Within optB88-vdW//rev-vdW-DF2, the reaction Ru(CH2CHCHCH2)(PhEt)* → Ru(CH2CHCCH2)(PhEt)* + H* on Ru(10-15) precovered with 5.9 O per nm² (1.69 nm² cell, PhEt: ethylbenzene) (remark: the same calculation in rev-vdW-DF2 missed its lab check on clean surfaces' barriers; the layer rearranges into a higher form than its reference, and a lower one may exist; the search may have missed a lower arrangement of the layer; it binds differently on the clean surface) is found to have an energy of the transition state less that on the clean surface, both relative to the gas of 1.59 eV. Within r²SCAN+rVV10//rev-vdW-DF2, the reaction HI* → H* + I* on Mo(110) precovered with 2.3 acac per nm² (1.75 nm² cell, acac: acetylacetonate) (remark: the same calculation in rev-vdW-DF2 missed its lab check on clean surfaces' barriers; the layer has a lower arrangement that the search missed; the clean surface was searched harder than the layer; the saddle is mainly another motion than the bond's breaking; the clean surface's cell may differ in width; the clean surface's value is doubtful) is found to have an energy of the transition state less that on the clean surface, both relative to the gas of 0.82 eV. the reaction Rh(EtCp)(chd)* → Rh(chd)* + (EtCp)* on Rh(111) precovered with 7.6 O per nm² (1.57 nm² cell, chd: 1,3-cyclohexadiene) was studied in rev-vdW-DF2 (remark: this method missed its lab check on clean surfaces' barriers; the layer has a lower arrangement that the search missed; counts from the reactant's rearranged layer; the top may be too high, as its layer is in a higher form than the reactant's; the search may have missed a lower arrangement of the layer; the clean surface's value is doubtful; DFT didn't follow the whole path; it binds differently on the clean surface), where its energy of the transition state less that on the clean surface, both relative to the gas equals 1.16 eV. the hfac (hexafluoroacetylacetonate) H-loss step Ir(hfac)(CO)$_2$* → Ir(CF$_3$C(O)CC(CF$_3$)O)(CO)$_2$* + H* on Ir(111) precovered with 11.2 Al per nm² (1.61 nm² cell, hfac: hexafluoroacetylacetonate) was studied in r²SCAN+rVV10//rev-vdW-DF2 (remark: the same calculation in rev-vdW-DF2 missed its lab check on clean surfaces' barriers; the surface itself rearranges; the layer rearranges into a higher form than its reference, and a lower one may exist; the search may have missed a lower arrangement of the layer; only an estimate, as no saddle converged; it binds differently on the clean surface; further bonds break past the saddle), where its energy of the transition state less that on the clean surface, both relative to the gas equals -1.38 eV. Within RPBE//rev-vdW-DF2, dissociation of adsorbed SiHCl$_3$ into SiHCl$_2$* and Cl* on Si-terminated MoSi$_2$(112) (tetragonal phase) bearing 8.1 CO per nm² (1.24 nm² cell) (remark: the layer has a lower arrangement that the search missed; the barrier may be too high, as the path starts above the reactants' lowest state; the surface itself rearranges; counts from the reactant's rearranged layer; the top may be too high, as its layer is in a higher form than the reactant's; may include a further rebuilding of the surface; a lower path, on which other bonds change too, may exist; it binds differently on the clean surface) is found to have an energy of the transition state less that on the clean surface, both relative to the gas of 0.44 eV. the reaction Si2H6* → 2 SiH3* on Ni/Si-terminated NiSi(111) precovered with 1.3 iPr-amd per nm² (1.54 nm² cell, iPr-amd: N,N'-diisopropylacetamidinate) was studied in rev-vdW-DF2 (remark: this method missed its lab check on clean surfaces' barriers; it binds differently on the clean surface; the clean surface's cell may differ in width), where its energy of the transition state less that on the clean surface, both relative to the gas equals 0.03 eV.